{"formula": "Ba₂Zn₄AlGaCd₂", "sg": "Amm2, #38", "xc": "PBEsol", "density of electronic states g(E) within roughly 0.2 eV on either side of the Fermi level [states/eV per atom]": 0.492, "G_H [GPa]": 24.46, "E_Hill [GPa]": 63.11, "Poisson's ratio from the Hill-averaged bulk and shear moduli": 0.290, "longitudinal sound speed in the polycrystalline material [km s⁻¹]": 3.644, "isotropic aggregate V_S [km s⁻¹]": 1.982}
{"formula": "MnNiPdO₆", "sg": "P312, #149", "xc": "r²SCAN+rVV10", "electron effective mass [m0]": 0.98}
{"formula": "Cu2Si", "sg": "P4/nmm", "xc": "PET-OMat-S (machine-learned potential)", "formation enthalpy [eV atom⁻¹]": 0.03}
{"formula": "NbMo₄Si", "sg": "Amm2, #38", "case": "+2% uniaxial strain along [001], other dimensions held", "xc": "BEEF-vdW", "density of electronic states g(E) within roughly 0.2 eV on either side of the Fermi level [states/eV per atom]": 0.867, "strain energy per atom [meV per atom]": 5.781, "uniaxial normal stress (compression negative) [GPa]": 6.284}
{"formula": "InCdGaF₆", "sg": "P312, #149", "case": "+3.6% biaxial strain in the (0001) plane", "xc": "evGW0@r²SCAN", "calculated band gap [eV]": 5.48}
{"formula": "Li4AgAu3S4", "sg": "C2/m", "xc": "r²SCAN", "formation enthalpy [eV atom⁻¹]": -0.83}
{"formula": "NbF2Cl2", "sg": "P2/c", "case": "at 4.5 GPa", "xc": "optB86b-vdW", "density of electronic states g(E) within roughly 0.2 eV on either side of the Fermi level [states/eV per atom]": 0.983}
{"formula": "In₆As₂Se₃S", "sg": "C2, #5", "xc": "r²SCAN", "density of electronic states g(E) within roughly 0.4 eV on either side of the Fermi level [states/eV per atom]": 0.268, "G_H [GPa]": 31.91, "E_Hill [GPa]": 82.12, "Γ-point frequency of the computational cell's topmost phonon branch [cm-1]": 181.9, "Poisson's ratio from the Hill-averaged bulk and shear moduli": 0.287, "longitudinal sound speed in the polycrystalline material [km s⁻¹]": 4.066}
{"formula": "magnesium hexafluorosilicate (MgSiF₆)", "sg": "Fm3̄m, #225", "xc": "r²SCAN", "electron effective mass [m0]": 0.58}
{"formula": "CsGeSbBr₆", "sg": "P312, #149", "case": "on the lattice of CsSnSbBr6", "xc": "HSE06", "calculated band gap [eV]": 3.24}
{"formula": "AgPdSn₂", "sg": "P4/mmm, #123", "case": "on the lattice of AgInSn2", "xc": "r²SCAN", "density of electronic states g(E) within roughly 0.2 eV on either side of the Fermi level [states/eV per atom]": 0.442, "average Fermi velocity [10⁵ m/s]": 7.130}
{"formula": "Sc₄Co", "sg": "I4/m, #87", "case": "+1% biaxial strain in the (100) plane", "xc": "HSE06", "calculated band gap [eV]": 0.00}
{"formula": "GaAl₆BN₈", "sg": "P4̄m2, #115", "xc": "mBJ", "calculated E_g^dir [eV]": 4.709}
{"formula": "Bi2In2S5O", "sg": "P1", "xc": "HSE06", "calculated E_g^dir [eV]": 2.442}
{"formula": "In₅As₄Sb", "sg": "R3m, #160", "case": "at 2 GPa", "xc": "r²SCAN+D4+SOC", "cell volume per atom [Å3/atom]": 28.5}
{"formula": "yttrium fluoroselenide (YSeF)", "sg": "P6₃/mmc, #194", "xc": "GW (G₀W₀@r²SCAN)", "calculated band gap [eV]": 3.21}
{"formula": "SiGe₅", "sg": "Imm2, #44", "xc": "HSE06", "formation enthalpy [eV atom⁻¹]": 0.01}
{"formula": "AlB2-type vanadium diboride", "case": "-1.5% uniaxial strain along [0001]", "xc": "LDA", "lowest optical phonon frequency at Γ (imaginary shown as negative) [cm-1]": 506.9}
{"formula": "LaRhAl₄Si₂", "sg": "P4/mmm, #123", "xc": "HSE06", "density of electronic states g(E) within roughly 0.2 eV on either side of the Fermi level [states/eV per atom]": 0.214}
{"formula": "dihafnium sulfide (Hf₂S)", "sg": "P3̄m1, #164", "xc": "optPBE-vdW", "cell volume per atom [Å3/atom]": 19.6}
{"formula": "TiRhNi₂", "sg": "I4/mmm, #139", "case": "on the lattice of TiRhCu2", "xc": "r²SCAN", "magnetic moment per atom [μB per atom]": 0.29}
{"formula": "Cu₂Au₂Ag", "sg": "C2/c, #15", "xc": "PET-OMat-S (machine-learned potential)", "isotropic aggregate V_S [km s⁻¹]": 1.051, "Debye temperature from elastic constants [K]": 142.7}
{"formula": "Nb₄Pt", "sg": "Fmmm, #69", "xc": "r²SCAN+rVV10", "cell volume per atom [Å3/atom]": 17.2}
{"formula": "CrCo₂Zn", "sg": "Fm3̄m, #225", "xc": "TM", "cell volume per atom [Å3/atom]": 11.1}
{"formula": "BaAu₃Ge", "sg": "I4mm, #107", "xc": "r²SCAN+SOC", "cell volume per atom [Å3/atom]": 23.2}
{"formula": "TaNbPt₈", "sg": "P4/m, #83", "xc": "PET-OMAD-S (machine-learned potential)", "incompressibility [GPa]": 261}
{"formula": "MgLuNO", "sg": "Pmma, #51", "xc": "BEEF-vdW", "harmonic average of the effective mass of holes over crystal directions [m0]": 0.476}
{"formula": "PtNiSi4", "sg": "R-3m", "xc": "TPSS", "density of electronic states g(E) within roughly 0.2 eV on either side of the Fermi level [states/eV per atom]": 0.318}
{"formula": "Li₂Al₂SSe₃", "sg": "C2, #5", "xc": "PBEsol", "harmonic average of the effective mass of holes over crystal directions [m0]": 0.595, "G_H [GPa]": 17.99, "E_Hill [GPa]": 47.13, "Poisson's ratio from the Hill-averaged bulk and shear moduli": 0.310, "longitudinal sound speed in the polycrystalline material [km s⁻¹]": 4.540}
{"formula": "V2Ta3", "sg": "R-3m", "case": "on the lattice of V2Mo3", "xc": "PBEsol", "density of electronic states g(E) within roughly 0.2 eV on either side of the Fermi level [states/eV per atom]": 1.259, "direction-averaged ω_p [eV]": 6.649, "ω_p (basal plane) [eV]": 6.468, "Drude ħω_p (c-axis component) [eV]": 6.999, "direction-averaged ρλ [10⁻¹⁶ Ω m²]": 5.471, "bulk resistivity × MFP, basal plane [10⁻¹⁶ Ω m²]": 5.766}
{"formula": "Sc2Ga2AlN5", "sg": "R3m", "xc": "r²SCAN", "formation enthalpy [eV atom⁻¹]": -1.23}
{"formula": "Ba₄ZnIn", "sg": "P4/mmm, #123", "xc": "PET-MAD-S 1.6 (machine-learned potential)", "formation enthalpy [eV atom⁻¹]": -0.28}